Within DFT-PBEsol, Ba3In2As3P [C2] (at 4 GPa) is found to have a cell volume per atom of 28.3 Å³ per atom.
Ti<sub>2</sub>Ir intermetallic [I4/mcm, #140] was studied in DFT-PBEsol, where its cell volume per atom equals 16.5 Å³ per atom.
Within r2SCAN+rVV10, SnSTe [C2/m, #12] (+0.8% (100) biaxial strain) is found to have a cell volume per atom of 29.0 Å³ per atom.
LaCu2Ga [R-3m] was studied in MACE-MPA-0 (machine-learned potential), where its cell volume per atom equals 19.9 Å³ per atom.